crystal & symmetry & functional & result \\
\hline
BaSnZnSb$_2$ & Cmc2$_1$ & vdW-DF3-opt2 & cell volume per atom 31 Å3/atom \\
CdMg$_3$ZnS$_2$Te$_3$ & Cm & PBEsol & bulk elastic modulus 46 GPa \\
TiNbAu & P4/nmm & r2SCAN & electronic density of states near the Fermi level (within about 0.2 eV) 0.880 states/eV per atom; direction-averaged Drude plasma frequency 4.733 eV; ħω_p,ab 5.161 eV; Drude ħω_p (c-axis component) 3.732 eV; bulk resistivity × MFP, directional mean 9.373 10⁻¹⁶ Ω m²; resistivity–mean free path product in the basal plane 7.673 10⁻¹⁶ Ω m² \\
BaAg$_2$S$_2$ & I4$_1$/amd & PET-OMat-S (machine-learned potential) & lowest q = 0 optical phonon frequency ν$_{opt}$ (minus sign if imaginary) 23.22 cm-1 \\